Simulation summary

wurtzite ZnO, Na–Mg complex (NaZn–MgZn), charge -1, atom: Na with 4 O at 2.18 to 2.19 Å, part of the defect by PBEsol ΔSCF on r²SCAN geometries (remark: such values missed their lab check, which had only other elements) → Na 1s XPS chemical shift vs. Na on the Zn site (q = -1) 0.01 eV
diamond cubic Si in Fd-3m, #227, Na–Al complex (Na_i–Al_Si), charge 0, atom: Na with 1 Al at 2.53 Å and 9 Si at 2.53 to 2.79 Å, part of the defect by PBEsol ΔSCF on r²SCAN geometries (remark: such values missed their lab check, which had only other elements; one k-point can split like atoms by about 0.3 eV) → ΔEB(Na 1s) relative to Na_i (q = +1) -0.46 eV